Calculated properties

Calculations on ZnMgAsO4F (space group C2/c) with SevenNet-0 (machine-learned potential) (remark: without LO-TO splitting) yield a highest-frequency Γ mode without LO–TO splitting of 837 cm-1.